First-principles data

compound & symmetry & theory & minimum optical phonon frequency ω$_{min}$ at the Γ point (imaginary modes negative) [cm-1] \\
\hline
Sb2OSeS & P1 & HSE06 & 36.82 \\